Computed values

Formula & System & Functional & Remark & Change in defect formation energy at -2% biaxial strain in the (001) plane for charge state +1, with the Fermi level at the VBM [meV] & Change in defect formation energy at +2% biaxial strain in the (001) plane for charge state +1, with the Fermi level at the VBM [meV] & ΔE_form (-1% strain, uniaxial stress ∥ [100], q = +1, EF at VBM, most stable orientation) [meV] \\
\hline
wurtzite gallium mononitride & Ca substitutional on Ga, global-minimum configuration found for each charge state & HSE06 & a charge isn't stable at this strain; not checked against measurements & 535 & -444 & 125 \\